We ran HSE06-D3(BJ)//r2SCAN+rVV10 on the etch step (*O)3SiF + HBr(g) → (*O)2SiBrF + *OH (HBr breaking the Si-O back bond) on amorphous SiO2 surface bearing 4.1 OH per square nanometer (at the Si that starts bonded to F at 1.58, O at 1.60, O at 1.61 and O at 1.63 Å, whose 1.63 Å bond breaks, 1.45 nm² cell) (remark: not checked against measurements; one patch of a glass that a learned potential made; one site of one small amorphous model; the reference surface relaxed to a lower form; the surface is metastable, as it has a lower form) and found that its energy change on adsorption of the intact reactant (negative if bound) is -0.35 eV, its reaction energy ΔEr (product relative to isolated reactants) is -0.67 eV and its net energy change from non-interacting reactants to product at the preferred site among those tested is -0.75 eV.